{"formula": "tetragonal BaHfSn2O6", "sg": "P4mm", "xc": "MACE-MPA-0 (machine-learned potential)", "formation energy from the elements [eV atom⁻¹]": -2.5}
{"formula": "rhombohedral Y3Ni3Mg2N2", "sg": "R-3m", "xc": "hybrid DFT (HSE06)", "remark": "doubtful: it includes the strain energy of another functional's geometry", "formation energy from the elements [eV atom⁻¹]": -0.4}
{"formula": "tetragonal LiAgSc2Se4", "sg": "I-4", "xc": "DFT-PBEsol", "formation energy from the elements [eV atom⁻¹]": -1.2}
{"formula": "tetragonal MgHf4N5", "sg": "I4/m", "xc": "DFT (r2SCAN)", "formation energy from the elements [eV atom⁻¹]": -1.9}
{"formula": "triclinic C20H8I2Mn2O8S2", "sg": "P-1", "xc": "DFT (LDA)", "formation energy from the elements [eV atom⁻¹]": -0.3}
{"formula": "Pt3AgCd2", "sg": "P4/mmm", "xc": "DFT-PBEsol", "formation energy from the elements [eV atom⁻¹]": -0.2}
{"formula": "monoclinic Pd5AuC2", "sg": "C2", "xc": "r2SCAN-L", "remark": "doubtful: it includes the strain energy of another functional's geometry", "formation energy from the elements [eV atom⁻¹]": 0.3}
{"formula": "HgAsP", "sg": "I212121", "xc": "mBEEF", "formation energy from the elements [eV atom⁻¹]": 0.0}
{"formula": "orthorhombic TiWPtSi3", "sg": "Amm2", "xc": "DFT (LDA)", "remark": "doubtful: it includes the strain energy of another functional's geometry", "formation energy from the elements [eV atom⁻¹]": -0.4}
{"formula": "orthorhombic GaAl2BP4", "sg": "Imm2", "xc": "hybrid DFT (HSE06)", "remark": "doubtful: it includes the strain energy of another functional's geometry", "formation energy from the elements [eV atom⁻¹]": -0.1}
{"formula": "tetragonal Sc5SnTe4", "sg": "I4/m", "xc": "WC", "remark": "doubtful: it includes the strain energy of another functional's geometry", "formation energy from the elements [eV atom⁻¹]": -1.1}
{"formula": "ScPt5P", "sg": "P4/mmm", "xc": "hybrid DFT (HSE06)", "formation energy from the elements [eV atom⁻¹]": -1.0}